Computed values

| crystal | space group | system | theory | remark | core-level Ge 2p binding-energy shift (relative to the perfect crystal) [eV] |
|---|---|---|---|---|---|
| zinc-blende SiGe | F-43m | Sb on Si's site, an ordered alloy, charge +1, atom: Ge with 3 Si at 2.39 Å and 1 Sb at 2.61 Å, 2.6 Å from the defect | HSE06 ΔSCF on r2SCAN geometries | such values missed their lab check; one k-point can split like atoms by about 0.3 eV | 0.53 |
| rutile GeO2 | P42/mnm | N on O's site next to interstitial H, charge 0, atom: Ge with 5 O at 1.87 to 1.95 Å and 1 N at 1.92 Å, 1.9 Å from the defect | PBEsol ΔSCF on r2SCAN geometries | such values missed their lab check | -0.19 |